Calculated properties

rhombohedral V2Sr3O8 [R-3m]
functional: r2SCAN+U
net magnetization: 0.00 μB per atom

triclinic VFeLiO4F [P-1]
functional: r2SCAN+U
net magnetization: 0.00 μB per atom

tetragonal CrEuO2 [P4/mmm]
functional: r2SCAN meta-GGA
net magnetization: 0.00 μB per atom

rhombohedral Be2Co5Mn [R-3m]
functional: r2SCAN meta-GGA
net magnetization: 1.24 μB per atom